GGA-PBEsol run on Mn-doped Σ3 (111)[1-10] coherent twin grain boundary of fcc Rh, 1.33 solute atoms/nm² (remark: the same calculation in r2SCAN missed its lab check) finished: segregation energy at the most stable site, relative to the most stable site in bulk Rh (negative = bound) = -0.06 eV